DFT results

| crystal | case | method | remark | result |
|---|---|---|---|---|
| monoclinic P21/c ZrO2 co-doped with Ca (3.12%) and Mo (3.12%) on the cation sublattice | stress-free, Zr30CaMoO64 SQS supercell, one configuration | HSE | not checked against measurements | calculated band-gap energy (counting any defect levels) 3.2 eV |
| non-crystalline In–Ga–Zn oxide with [In]:[Ga]:[Zn] = 1:2:1 | O atom (neighbours Ga at 1.86 Å (which has 5 O), In at 2.24 Å (5 O), In at 2.26 Å (5 O), In at 2.36 Å (6 O); 2.53 Å from the defect) at an O vacancy holding one H (charge +1; as H on metal; the missing O was bonded to 1 In and 2 Ga; nearest metals Ga at 1.9 Å, In at 2.0 Å, Ga at 2.9 Å, In at 3.1 Å and Zn at 3.3 Å) | r²SCAN | such values missed their lab check; a learned potential made the glass; includes a lasting rearrangement of the glass | oxygen-17 quadrupolar coupling C_Q 1.91 MHz; ηQ 0.58 |